formula, symmetry, case, functional, calculated largest gap near EF [eV], calculated HOMO-LUMO gap [eV], experimental value
α-cristobalite silicon dioxide, P4_12_12, "Ge-on-Si substitution (Ge_{Si}), on 1 of 8 sublattice sites", DFT-LDA, 5.086, 5.086, "undoped SiO2 (α-quartz, P3121): band gap = 8.9 eV"